First-principles data

r2SCAN gives a-ZrO2–La2O3–GeO2 (60.2 mol% ZrO2, 20.5 mol% La2O3, 19.3 mol% GeO2) (remark: a learned potential made the glass) a low-frequency dielectric constant of 21.311. r2SCAN predicts that a-Y2O3–HfO2 (81.8 mol% Y2O3, 18.2 mol% HfO2) (remark: a learned potential made the glass) has a low-frequency dielectric constant of 18.561.